DFT results

amorphous InGaZnO_x (In/Ga/Zn molar ratio 1/3/2), O atom (bonded to 2 Ga and 1 Zn; 2.86 Å from the defect) at an O vacancy holding two H (charge +2; as one H on metal and a hydroxyl; the missing O was bonded to 2 Ga and 1 Zn; nearest metals Ga at 1.9 Å, Ga at 2.0 Å, Zn at 2.9 Å, Ga at 3.3 Å and Ga at 3.3 Å) | LAK on r2SCAN geometries (remark: such values missed their lab check; a learned potential made the glass) | ¹⁷O quadrupolar coupling constant C_Q 4.88 MHz
amorphous In-Zn mixed oxide with a molar In-to-Zn ratio of 1:3, O atom (bonded to 1 In and 3 Zn; 2.84 Å from the defect) at interstitial H (charge +1; as a hydroxyl; nearest metals Zn at 2.4 Å, Zn at 2.4 Å, Zn at 2.4 Å, In at 2.5 Å and In at 2.7 Å) | LAK on r2SCAN geometries (remark: such values missed their lab check; a learned potential made the glass) | ¹⁷O quadrupolar coupling constant C_Q 1.70 MHz
amorphous In-Ga mixed oxide with a molar In-to-Ga ratio of 3:1, O atom (bonded to 3 In and 1 Ga; 3.02 Å from the defect) at an O vacancy holding one H (charge +1; as H on metal; the missing O was bonded to 3 In and 1 Ga; nearest metals In at 2.1 Å, In at 2.4 Å, In at 2.5 Å, Ga at 3.2 Å and Ga at 3.4 Å) | HSE06 on r2SCAN geometries (remark: such values missed their lab check; a learned potential made the glass; includes a lasting rearrangement of the glass) | ¹⁷O quadrupolar coupling constant C_Q -2.98 MHz
amorphous In-Zn mixed oxide with a molar In-to-Zn ratio of 2:1, O atom (bonded to 1 In and 3 Zn at 1.87 to 2.31 Å), defect-free, melt-quenched sample 1 | r²SCAN (remark: such values missed their lab check; a learned potential made the glass) | ¹⁷O quadrupolar coupling constant C_Q 2.53 MHz | EFG tensor asymmetry 0.78
amorphous In-Ga mixed oxide with a molar In-to-Ga ratio of 1:2, O atom (bonded to 2 In and 1 Ga; 3.74 Å from the defect) at an O vacancy holding one H (charge -1; as H on metal; the missing O was bonded to 2 In and 1 Ga; nearest metals Ga at 1.5 Å, In at 2.0 Å, In at 2.4 Å, Ga at 3.0 Å and Ga at 3.4 Å) | r²SCAN (remark: such values missed their lab check; a learned potential made the glass; metals trap two of the electrons, and in HSE06 such forms are almost never as stable as charge +1) | ¹⁷O quadrupolar coupling constant C_Q 3.84 MHz | EFG tensor asymmetry 0.86
amorphous In-Ga-Zn oxide (In:Ga:Zn = 3:1:2), O atom (bonded to 3 In and 1 Zn; 3.86 Å from the defect) at interstitial H (charge -1; as H on metal; nearest metals In at 1.7 Å, In at 3.1 Å, In at 3.3 Å, Ga at 3.6 Å and Zn at 3.7 Å) | LAK on r2SCAN geometries (remark: such values missed their lab check; a learned potential made the glass; usually not the lowest form at this charge) | ¹⁷O quadrupolar coupling constant C_Q -3.17 MHz
amorphous InGaZnO_x (In/Ga/Zn molar ratio 2/1/1), O atom (bonded to 3 In; 3.49 Å from the defect) at interstitial H (charge +1; as a hydroxyl; nearest metals Ga at 2.3 Å, Zn at 2.5 Å, In at 2.7 Å, Ga at 2.7 Å and Zn at 2.8 Å) | r²SCAN (remark: such values missed their lab check; a learned potential made the glass) | ¹⁷O quadrupolar coupling constant C_Q 4.73 MHz | EFG tensor asymmetry 0.36
low-density non-crystalline InGaZnO4 (mass density 5.24 g/cm³), O atom (bonded to 3 Ga at 1.82 to 1.90 Å), defect-free, melt-quenched sample 6 | LAK on r2SCAN geometries (remark: such values missed their lab check; a learned potential made the glass) | ¹⁷O quadrupolar coupling constant C_Q 5.01 MHz
amorphous InGaZnO_x (In/Ga/Zn molar ratio 5/1/6), O atom (bonded to 2 In and 1 Zn; 3.42 Å from the defect) at interstitial H (charge +1; as a hydroxyl; nearest metals Zn at 2.6 Å, Zn at 2.6 Å, In at 2.6 Å, Zn at 2.8 Å and Zn at 2.8 Å) | HSE06 on r2SCAN geometries (remark: such values missed their lab check; a learned potential made the glass; includes a lasting rearrangement of the glass) | ¹⁷O quadrupolar coupling constant C_Q 5.20 MHz
amorphous InGaZnO_x (In/Ga/Zn molar ratio 1/1/2), O atom (bonded to 1 Ga and 3 Zn at 1.83 to 2.00 Å), defect-free, melt-quenched sample 3 | r²SCAN (remark: such values missed their lab check; a learned potential made the glass) | ¹⁷O quadrupolar coupling constant C_Q 3.28 MHz | EFG tensor asymmetry 0.54
amorphous InGaZnO_x (In/Ga/Zn molar ratio 1/1/4), O atom (bonded to 1 Ga and 2 Zn; 2.69 Å from the defect) at an O vacancy holding two H (charge 0; as two H on metals; the missing O was bonded to 1 In and 3 Zn; nearest metals Zn at 1.9 Å, Zn at 2.1 Å, Zn at 2.3 Å, In at 2.6 Å and Zn at 3.1 Å) | HSE06 on r2SCAN geometries (remark: such values missed their lab check; a learned potential made the glass) | ¹⁷O quadrupolar coupling constant C_Q 5.36 MHz
amorphous Ga-Zn mixed oxide with a molar Ga-to-Zn ratio of 5:1, O atom (bonded to 2 Ga and 1 Zn; to 3 Ga and 1 Zn without the defect; 4.00 Å from the defect) at interstitial H (charge -1; as a hydroxyl; nearest metals Ga at 2.4 Å, Ga at 2.4 Å, Zn at 2.9 Å, Ga at 2.9 Å and Ga at 3.3 Å) | LAK on r2SCAN geometries (remark: such values missed their lab check; a learned potential made the glass; metals trap two of the electrons, and in HSE06 such forms are almost never as stable as charge +1) | ¹⁷O quadrupolar coupling constant C_Q 4.06 MHz
amorphous InGaZnO_x (In/Ga/Zn molar ratio 2/2/1), O atom (bonded to 2 Ga and 2 Zn; to 2 Ga and 1 Zn without the defect; 2.36 Å from the defect) at interstitial H (charge +1; as a hydroxyl; nearest metals Zn at 2.4 Å, In at 2.4 Å, Zn at 2.6 Å, Ga at 2.7 Å and Zn at 2.9 Å) | HSE06 on r2SCAN geometries (remark: such values missed their lab check; a learned potential made the glass) | ¹⁷O quadrupolar coupling constant C_Q 1.60 MHz
amorphous In-Ga-Zn oxide (In:Ga:Zn = 2:1:3), O atom (bonded to 1 In, 1 Ga and 1 Zn; 3.83 Å from the defect) at interstitial H (charge -1; as a hydroxyl; nearest metals Zn at 2.4 Å, Zn at 2.6 Å, In at 2.7 Å, In at 2.7 Å and Zn at 2.8 Å) | LAK on r2SCAN geometries (remark: such values missed their lab check; a learned potential made the glass; it may ionize in a larger cell; metals trap two of the electrons, and in HSE06 such forms are almost never as stable as charge +1; includes a lasting rearrangement of the glass) | ¹⁷O quadrupolar coupling constant C_Q 4.11 MHz
amorphous In-Zn mixed oxide with a molar In-to-Zn ratio of 1:2, O atom (bonded to 2 In and 1 Zn; 3.71 Å from the defect) at an O vacancy holding one H (charge +1; as H on metal; the missing O was bonded to 3 In and 1 Zn; nearest metals Zn at 2.1 Å, In at 2.1 Å, In at 2.6 Å, In at 3.1 Å and In at 3.2 Å) | LAK on r2SCAN geometries (remark: such values missed their lab check; a learned potential made the glass) | ¹⁷O quadrupolar coupling constant C_Q 3.83 MHz
amorphous Ga-Zn mixed oxide with a molar Ga-to-Zn ratio of 2:1, O atom (bonded to 2 Ga and 1 Zn; 2.42 Å from the defect) at interstitial H (charge -1; as H on metal; nearest metals Ga at 1.6 Å, Ga at 1.9 Å, Ga at 2.6 Å, Zn at 2.7 Å and Zn at 3.2 Å) | r²SCAN (remark: such values missed their lab check; a learned potential made the glass; usually not the lowest form at this charge; the sign means little, as η is near 1) | ¹⁷O quadrupolar coupling constant C_Q 3.72 MHz | EFG tensor asymmetry 0.95